Calculated properties

Q: What does r²SCAN give for a neutral Li interstitial in In2Ga5AlP8 [P3m1] (48-atom cell, from the pure elements)?
A: The energy of formation is 0.56 eV.

Q: What does HSE12s+SOC give for a (100)-oriented BaCuBSe₃ surface [C2/m, #12] (t_film = 10.3 Å) (remark: doubtful: the cells may differ in a second way, such as a distortion that only some of them made, so their differences needn't come from the stated change)?
A: The calculated minimum direct band gap is 1.805 eV.

Task: estimate the SG4 result for a (010)-oriented InAl₂N₃ surface [Cc, #9] (t_film = 9.7 Å) (remark: doubtful: it includes the strain energy of another functional's geometry).
Answer: specific surface energy 1.97 J m⁻²

Task: estimate the r²SCAN result for a substitutional Sb impurity at the Nb site in A15 Nb₃Au (with 8.33% antimony).
Answer: cell parameter a 5.241 Å, average distance from the dopant site to its 14 nearest neighbors 3.079 Å and volume change per atom 1.450 %

Task: estimate the SevenNet-l3i5 (machine-learned potential) result for a neutral Pt-site vacancy (site 2 of 5) in TaVPt₁₄ [P4/mmm, #123] (32-atom supercell, referenced to the pure elements).
Answer: energy of formation 0.59 eV

Q: What does HSE06 give for a (110)-oriented Ba₄CaAg surface [P4/mmm, #123] (t_film = 5.8 Å)?
A: The DOS near EF (about ±0.2 eV) is 1.111 states/eV per atom.

Task: estimate the optB88-vdW result for a substitutional Re impurity at the Mo site in MoPt₃ [P4/mmm, #123] (on 1 of 9 sublattice sites).
Answer: DOS near EF (about ±0.4 eV) 0.818 states/eV per atom

Q: What does vdW-DF3-opt2 give for a (101̄1)-oriented diniobium trioxide surface [R3̄, #148] (t_film = 12.5 Å)?
A: The E_vac − E_VBM is 4.77 eV.

Q: What does HSE06 give for a substitutional Ag impurity at the Co site (12-fold site) in Co₂Al₅ [P6₃/mmc, #194] (on 1 of 8 sublattice sites)?
A: The ΔE_sub is 1.82 eV.

Q: What does PBEsol give for Si substituting for As (site 1 of 3) in Al5NAs3Sb [Cm] (1 in 18)?
A: The calculated HOMO-LUMO energy gap ΔEHL is 0.000 eV.

Task: estimate the HSE06 result for the (100) surface of Na2CdSnS4 [I-4] (16.1 Å film).
Answer: E_vac − E_VBM 6.69 eV

Q: What does PBEsol give for a (001)-oriented RuGeSi surface [P4/nmm, #129] (t_film = 10.7 Å)?
A: The specific surface energy is 1.20 J m⁻².